the (010) Ge₃SSeTe surface (Cm, No. 8) (7.9 Å film) was studied in DFT-r2SCAN, where its electron affinity equals 4.03 eV. Within DFT-HSE06, the point defect Ti_Nb (site 2 of 5) in Nb₅CrCN₅ (Pm, No. 6) (1 in 10) (remark: not the ground state; doubtful: it includes the strain energy of another functional's geometry) is found to have a substitution energy of -1.26 eV. Ge substituting for O in rhombohedral BaTiO3 (R3m) (1 in 21) was studied in DFT-r2SCAN, where its substitution energy equals 9.69 eV. Within DFT-HSE06, the (010) Sc₆GeSe₂S₃ surface (C2/m, No. 12) (5.6 Å film) is found to have a density of states within about 0.2 eV of the Fermi level of 0.310 states/eV per atom.